{"formula": "Pb7Se6Te", "sg": "C2/m", "xc": "GGA-PBEsol", "remark": "doubtful: the gap is so narrow that the bands may be inverted", "me* [m₀]": 0.10}